Computed values

[LDA on r²SCAN+rVV10 geometries] a free-standing (0001) film of 7 cation layers cut from α (corundum, R-3c) Al2O3, indexed on a 4.8 × 4.8 × 13.0 Å cell, 2×2 cell, bare, doped with 2 Mg for Al and 1 O vacancy per 78 Å² cell, dopants in the outermost cation layer (remark: the same calculation in r2SCAN+rVV10 missed its lab check): energy of segregation from the centre of the film (negative if favourable) = -0.544 eV per Mg